Computed values

r2SCAN+U run on Al2La3NiO9 (#150) finished: average Bader volume of La = 16.7 Å^3, average Bader volume of Ni = 7.1 Å^3, average Bader volume of Al = 3.1 Å^3, average Bader volume of O = 11.4 Å^3
r2SCAN+U run on CsMnF4·2H2O (C2/c) finished: hull distance = 0.0 meV atom⁻¹, theoretical density = 3.22 g/cm^3 [measured: density = 3.19 g/cm³ (monoclinic, C2/c, measured density)]